Computed values

Calculations on W2Ta [Fmmm] (-1.2% equibiaxial strain in (001)) with EAM (force field) yield a lowest zone-centre optic mode frequency (negative when imaginary) of 86.47 cm-1.
Calculations on VMnP2 [P-3m1] with DFT (r2SCAN) yield a net magnetic moment μ of 0.47 μB/atom.
With DFT-PBE, we obtain for Pb3La [Pm-3m] (lattice fixed to that of LaIn3) (remark: doubtful) an average Fermi velocity of 5.978 10⁵ m/s.
Calculations on PbSn2Si [Pmm2] (+0.75% equibiaxial strain in (001)) with LAK (remark: doubtful) yield a DOS near EF (about ±0.2 eV) of 0.084 states/eV per atom.
With HSE06@PBE, we obtain for Mo2SeTe3 [P3m1] (+1% uniaxial strain along [0001]) a calculated smallest valence-to-conduction band gap at the same k-point of 1.249 eV.
Calculations on PtNiGe2 [P21/m] (-1% biaxial strain in the (001) plane) with SCAN yield a calculated bandgap energy of 0.00 eV.
Calculations on Al3PtRu4Ti2 [R3m] (uniaxial strain ε = -1.5% along [0001]) with DFT (r2SCAN) yield a cell volume per atom of 13.8 Å³ per atom.
Calculations on TiHf4CN4 [R3m] (-4.5% equibiaxial strain in (0001)) with MACE-MPA-0 (machine-learned potential) yield an E_strain of 83.10 meV/atom and an average in-plane stress (tensile positive) of -27.39 GPa.